Computed values

1. YNi2B2C (space group I4/mmm, no. 139), (100) slab, d_slab = 5.3 Å: PBE+rVV10L electron work function 4.1 eV
2. B20 RuGe, (001) slab, d_slab = 7.2 Å: GGA-PBE electron work function 4.7 eV
3. K2Au3, slab cut parallel to the (100) plane, ~7 Å thick, outermost Au replaced by Ag: PBEsol+D3(BJ) electron work function 3.0 eV
4. ZrSeTe (space group P3m1, no. 156), free-standing 2D crystal, 2 layers thick: DFT-LDA (remark: doubtful) electron work function 5.3 eV
5. Mg5Pb (space group P-62m, no. 189), (10-10) slab, d_slab = 14.5 Å: GGA-PBEsol electron work function 3.5 eV
6. Ti2PtNiSi2 (space group P2_1/m, no. 11), (010) slab, d_slab = 7.4 Å: GGA-PBEsol electron work function 4.6 eV
7. InCr2FeO4Cl4, free-standing 2D crystal: GGA-PBE (remark: not the ground state; doubtful) electron work function 6.0 eV
8. D022 TaAl3, (100) slab, d_slab = 5.8 Å: GGA-PBEsol electron work function 4.4 eV; vs experiment: TaAl3 (phase not stated): work function = 3 eV (1500 K, approximate)
9. SnNbVS6 (space group Cm, no. 8), free-standing 2D crystal, 2 layers thick: r²SCAN (remark: doubtful) electron work function 6.1 eV
10. PtSSe, P(Se) in a sheet, 1-in-12 replacement: GGA-PBE (remark: doubtful) electron work function 5.2 eV
11. CoFe (space group Imma, no. 74), (001) slab, d_slab = 8.1 Å: GGA-PBE electron work function 4.9 eV
12. Sn2Si3C2Ge3 (space group R3m, no. 160), (11-20) slab, d_slab = 7.5 Å: r²SCAN (remark: doubtful) electron work function 4.5 eV
13. MnNi2Si, slab cut parallel to the (110) plane, ~8 Å thick, outermost Mn replaced by Be: GGA-PBE electron work function 5.0 eV
14. TiNbSi4 (space group Amm2), (010) surface, 3.5 Å film: RPBE electron work function 4.5 eV
15. B1 ZrN, (001) slab, d_slab = 6.8 Å: r²SCAN (remark: doubtful: the k-mesh, or the interpolation on it, may be too coarse) electron work function 2.1 eV; vs experiment: ZrN (Fm-3m): work function = 3.9 eV
16. In2CuIrSn2 (space group R-3m, no. 166), (11-20) slab, d_slab = 4.5 Å: GGA-PBE electron work function 4.3 eV
17. W2GeSi3 (space group Amm2), (010) surface, 6.9 Å film: rev-vdW-DF2 electron work function 4.6 eV
18. TiWSi4 (space group F222), (110) surface, 4.0 Å film: DFT-LDA electron work function 4.5 eV
19. Fe4Ni (space group I4/mmm, no. 139), (001) slab, d_slab = 14.2 Å: GGA-PBE electron work function 3.9 eV
20. W2MoSi6, slab cut parallel to the (100) plane, ~12 Å thick ({112} of the parent tetragonal lattice), outermost Si replaced by As: RPBE electron work function 4.3 eV
21. YRu2Si2 (space group I4/mmm, no. 139), (100) slab, d_slab = 8.3 Å: GGA-PBEsol electron work function 4.5 eV
22. 2H-VS2, free-standing 2D crystal, 4 layers thick: PBE+D3(BJ) electron work function 6.0 eV
23. TiSSe (space group P6_3mc, no. 186), free-standing 2D crystal, 3 layers thick: DFT-LDA (remark: doubtful) electron work function 5.7 eV
24. rhombohedral Sb, (0001) slab, d_slab = 11.1 Å: GGA-PBEsol electron work function 4.4 eV; vs experiment: Sb (R-3m): work function = 4.7 eV
25. SiC (space group P63/mmc), (10-10) surface, 7.4 Å film: GGA-PBEsol electron work function 6.1 eV; vs experiment: SiC (phase not stated): work function = 3.5 eV (apparent (Richardson) work function, thermionic emission)
26. Cu (space group Fm-3m), (111) surface, 8.4 Å film: GGA-PBE electron work function 4.8 eV; vs experiment: work function = 4.94 eV (single crystal, (111) face, clean surface)
27. Zr2Ir (space group I4/mcm), (101) surface, 10.6 Å film: DFT-LDA electron work function 4.0 eV
28. ZrNbC2 (space group R-3m, no. 166), (11-20) slab, d_slab = 9.6 Å: optB88-vdW electron work function 3.7 eV
29. beta-MoGe2 (space group I4/mmm, no. 139), (110) slab, d_slab = 9.4 Å: GGA-PBEsol electron work function 4.4 eV
30. PdAu (space group Pm-3m, no. 221), (110) slab, d_slab = 9.1 Å: GGA-PBE electron work function 5.3 eV
31. ε-FeSi, (001) slab, d_slab = 8.8 Å: SCAN electron work function 4.5 eV
32. Ti3CN2 (space group P-3m1, no. 164), (10-10) slab, d_slab = 10.5 Å: GGA-PBE electron work function 3.9 eV